First-principles data

Compound & System & Functional & Remark & Result \\
\hline
5-layer WS$_{2}$ with AbA BcB CaC AbA BcB stacking & site letters run upward through the stack, cations lowercase and anions uppercase & r2SCAN+rVV10 & not checked against measurements & ⟨φ⟩_5 − ⟨φ⟩_4 (layer averages of the electrostatic potential at the atoms, numbered from the lowest layer) -60.6 mV; charge transfer (CT) in electrons from lower layer 4 to upper layer 5 1.70 ×10¹² cm⁻² \\
a 6-layer stack of MoS2 in AbA BcB AbA BcB AbA BcB stacking & sites lettered from the bottom, anions in capitals & r2SCAN+rVV10 & not checked against measurements & ⟨φ⟩_5 − ⟨φ⟩_4 (layer averages of the electrostatic potential at the atoms, numbered from the lowest layer) 53.6 mV; charge transfer (CT) in electrons from lower layer 4 to upper layer 5 -1.79 ×10¹² cm⁻²; ⟨φ⟩_6 − ⟨φ⟩_5 (layer averages of the electrostatic potential at the atoms, numbered from the lowest layer) -61.2 mV; charge transfer (CT) in electrons from lower layer 5 to upper layer 6 1.79 ×10¹² cm⁻² \\